Computed values

Q: What does r2SCAN0 give for BaY2F8 [C2/m]?
A: The static dielectric constant ε0 is 9.4.

Task: estimate the DFT (r2SCAN) result for Gd2H4S [R-3m].
Answer: crystal density 6.73 g/cm3, decomposition energy (negative if stable) -23 meV atom⁻¹ and cohesive energy Ec 4.06 eV atom⁻¹

Task: estimate the r2SCAN+rVV10 result for the (001) surface of Cu2HgSiSe4 [I-42m] (remark: may be polar).
Answer: surface energy per unit area 1.17 J/m2

Task: estimate the DFT (r2SCAN) result for Li2Ca2Sn3 [Cmcm].
Answer: V/N 25.6 Å3/atom

Task: estimate the strained cells' stresses (r2SCAN) result for ZnBeGe2N4 [I-4, #82].
Answer: longitudinal modulus used as AMSET input 362 GPa

Q: What does DFT (r2SCAN) give for TiRh3 [Pm-3m]?
A: The total magnetic moment per atom is 0.00 Bohr magnetons per atom.

Task: estimate the HSE06+D3 result for Sb2SeS2 [Pnma, #62].
Answer: V/N 26.2 Å3/atom

Task: estimate the r2SCAN+U result for Mg8V5O16 [P-1, #2].
Answer: enthalpy of formation -2.76 eV atom⁻¹